{"formula": "2H delafossite AgInO2", "xc": "r2SCAN", "ρ [g/cm^3]": 7.17, "formation energy ΔE_cp relative to the most competing phases [meV atom⁻¹]": -31, "cohesive energy per atom [eV per atom]": 3.98}
{"formula": "(201)-oriented NdRh2P2 surface", "sg": "P4/nmm", "xc": "r2SCAN", "E_vac − E_F [eV]": 3.42}
{"formula": "PbPtBr6", "sg": "C2/c", "xc": "G0W0 with spin-orbit coupling", "theoretical bandgap [eV]": 2.84}
{"formula": "GaSiO3", "sg": "P-31m", "case": "wavelength: 150", "xc": "HSE06", "150 nm refractive index calculated with the HSE06 hybrid functional": 1.58, "birefringence at 150 nm from the HSE06 band structure": 0.512}
{"formula": "AuCu3-type UGe3", "sg": "Pm-3m", "xc": "r2SCAN", "ΔH_f [eV per atom]": -0.32, "observed": "formation enthalpy = -25.5 kcal/mol (298 K)"}
{"formula": "(010)-oriented Cu4GeS4 surface", "sg": "P2_1/c", "xc": "the study of adsorption in HSE06 (starting from r²SCAN's structures)", "HSE06 ΔE_ads(H) [eV]": 0.72}
{"formula": "Ta3O2", "sg": "P4/mmm", "xc": "r2SCAN", "average volume per atom [Å³/atom]": 14.4}
{"formula": "Sm2Pd5Cu5", "sg": "Amm2", "case": "no spin", "xc": "r2SCAN", "average volume per atom [Å³/atom]": 16.4}
{"formula": "Ba12La7LuTi8Nb8O60", "sg": "P3m1", "xc": "r2SCAN", "average volume per atom [Å³/atom]": 13.4}
{"formula": "Ag2HgSiSeS3", "sg": "Pmn2_1", "xc": "r²SCAN+rVV10", "rigidity modulus [GPa]": 14, "modulus of elasticity in tension [GPa]": 39}
{"formula": "KNd2NbO6", "sg": "P21/c", "case": "(011) surface, another cut", "xc": "r2SCAN", "E_surf [J/m²]": 0.84}
{"formula": "BiNiO(AsO4)", "sg": "P2_1/c", "case": "(111) surface", "xc": "r²SCAN+U", "E_surf [J/m²]": 0.69}
{"formula": "(10-1)-oriented AgBiCl4 surface", "sg": "C2/c", "xc": "r2SCAN", "VBM depth below vacuum [eV]": 7.21}
{"formula": "Zr5Sn3S", "sg": "P6_3/mcm", "xc": "r2SCAN", "rigidity modulus [GPa]": 75, "modulus of elasticity in tension [GPa]": 187}
{"formula": "La2GaTe", "sg": "Cmcm", "xc": "r²SCAN+rVV10", "rigidity modulus [GPa]": 31, "modulus of elasticity in tension [GPa]": 79}
{"formula": "(100)-oriented Li6CdCl8 surface", "sg": "Fm-3m", "xc": "r²SCAN+rVV10", "semilocal EA [eV]": 2.28, "VBM depth below vacuum (semi-local functional) [eV]": 7.16}